Calculated properties

Task: estimate the PBEsol ΔSCF on r²SCAN+rVV10 geometries result for a surface Hf atom (bonded to 4 O and 2 F, and to O of the adsorbate; 3.3 Å below the adsorbate-free surface's top heavy atom) beside intact adsorbed H2O2 on non-crystalline HfO2 carrying 6.7 fluorine atoms per nm² of surface (coverage = 0.84/nm2) (remark: its lab check passed, but had no case like this; one small patch, and a learned potential made the glass; the surface is metastable, as it has a lower form; its calibration, in a metal, may not carry over; a bond of the surface opens; less sure for a transition metal in a compound).
Answer: Hf 4f7/2 core ionization energy (relative to the vacuum level of the surface with no adsorbate, calibrated using one experimental peak) 22.32 eV